| Crystal | System | Method | Remark | Result |
|---|---|---|---|---|
| clean (111) surface of copper | reaction HfCp(NMe2)3 → Hf(C5H5)(NMe2)2* + NMe2* (HfCp(NMe2)3 = (cyclopentadienyl)tris(dimethylamido)hafnium) at a full inhibitor layer of benzotriazole (bound by benzotriazole → C6H4N3* + ½ H2; 4.7 per nm²), less one molecule per cell,, 1.48 nm² supercell, gas pressure 10 Pa | transition-state theory on optB88-vdW//r2SCAN+rVV10 | not checked against measurements; a surface atom is drawn up, over an unknown barrier; from a constrained structure, not a true saddle; the final products' energy is unknown; the inhibitors move aside, over an unknown barrier; with estimated vibrations | log10 of the net rate per site in s⁻¹ at 150 °C, ignoring competing reactions -28.0; log10 of the net rate per site in s⁻¹ at 250 °C, ignoring competing reactions -23.7; log10 of the net rate per site in s⁻¹ at 350 °C, ignoring competing reactions -20.7 |
| TiN(111)/orthorhombic Hf0.5Zr0.5O2/TiN(111) stack with 5.6 additional O atoms per nm² | Zr atom (bonded to 6 O at 1.99 to 2.35 Å; 2.9 Å into the orthorhombic Hf0.5Zr0.5O2 from the electrode's outer plane that the polarization points away from) in a stack | PBEsol ΔSCF on r2SCAN geometries | atoms' shifts narrowly missed their lab check; one small model of the interface; the oxide has a head-to-head domain wall; a final state screened by an electron from the metal, up to 1 eV under the poorly screened one; the oxide's binding energies are probably too high | ΔEB(Zr 3d) relative to ZrF4 vapor (solid referred to the Fermi level, vapor to the vacuum level) -8.87 eV |
| GaN(0001) with adsorbed H | reaction GeH4(g) + H* → GeH3* + H2(g) (exchange with a surface group; the molecule's H atom bonds to the surface group's H atom, and the rest of the molecule stays on the surface) at a surface Ga atom, θ_H = 0.75 ML, cell area 1.05 nm² | r2SCAN+rVV10 | - | change in activation energy on including ZPE, with the adsorbed state as the initial state -0.05 eV; zero-point energy correction to the transition-state energy relative to the separated reactants -0.02 eV; ΔE_ZPE of adsorption, prior to reaction 0.03 eV; zero-point energy correction to the reaction energy from the separated reactants to the separated products -0.10 eV |
| Ir self-diffusion along the coherent interface of Ir(111) with Ru(0001) | 1:1 coincidence cell, rotation angle 0°, Ru strained by 0.5% and 0.5% | DFT-r2SCAN | this method missed its lab check; an idealized interface | E_f(V_Ir) 1.68 eV |